DFT results

* Hf4TiS4Se6 (P3m1), neutral Se interstitial, 45-atom cell, from the pure elements: PET-OMat-S+D3(BJ) (machine-learned potential) formation energy 1.73 eV
* CoFe<sub>2</sub>Mn<sub>3</sub>, (010) surface slab, about 8 Å thick (on the ordered crystal's own axes), with Pt for the outermost Mn: HSE06 hybrid DFT net magnetic moment 2.59 μB/atom
* tetragonal Ir<sub>5</sub>VNb<sub>4</sub> (P4/mmm), (110) face, 8.0 Å film: SevenNet-0 (machine-learned potential) surface energy 1.94 J/m2
* orthorhombic MoTa (Pmmm): r2SCAN meta-GGA formation energy -0.17 eV/atom
* orthorhombic SnGa<sub>2</sub>Y<sub>5</sub> (Fmmm), neutral V<sub>Y</sub> (14-fold site), 32-atom cell, from the pure elements: SevenNet-0 (machine-learned potential) formation energy 1.32 eV
* monoclinic RuMgO<sub>4</sub> (P2<sub>1</sub>/c), (001) face, 5.0 Å film: DFT (PBEsol) surface energy 0.98 J/m2
* Cd3ZnS4 (Cc), neutral H interstitial, 32-atom cell, from the pure elements: r2SCAN+rVV10 (remark: doubtful: it includes the strain energy of another functional's geometry) formation energy 2.23 eV
* monoclinic Sc<sub>6</sub>ON<sub>4</sub> (C2/m): SevenNet-l3i5 (machine-learned potential) transverse speed of sound in a polycrystal 4.844 km/s, elastic Debye temperature 686.8 K
* Sr3V2O8 (R-3m), In substituting for Sr (10-fold site), 1 in 6: r2SCAN meta-GGA (remark: doubtful: the moment doesn't fit the electron count, so bands are partly filled on this k-mesh) net spin moment of the cell 0.875 μB, largest spin moment on one atom 0.238 μB
* Mg12In3Bi (P4/mmm), neutral Mg vacancy (site 1 of 5), 32-atom cell, from the pure elements: DFT (PBEsol) formation energy 0.87 eV
* trigonal WNbSe<sub>2</sub>Te<sub>2</sub> (P3m1), vanadium on the Nb site (next to 3 Se and 3 Te), 16.7% V: rev-vdW-DF2 (remark: doubtful) net spin moment of the cell 2.364 μB
* MoWSeTe<sub>3</sub>, neutral V<sub>W</sub> in a sheet, 36-atom cell, from the pure elements: DFT (PBEsol) formation energy 3.81 eV
* tetragonal Ru<sub>3</sub>MoSi<sub>2</sub> (P4/mmm), Co<sub>Ru</sub> (13-fold site), 1 in 12: r2SCAN meta-GGA density of states within about 0.4 eV of the Fermi level 0.393 states/eV per atom
* V3W3Ge2 (R32), (10-10) surface, 7.9 Å film: DFT (PBEsol) work function 4.27 eV
* BaRuV2O8 (P-3m1), (10-10) surface, 9.5 Å film: HSE06 hybrid DFT (remark: doubtful) electron affinity 5.03 eV
* FeSi-type AlPt, Cu<sub>Al</sub>, 1 in 16: DFT (PBEsol) substitution energy 2.06 eV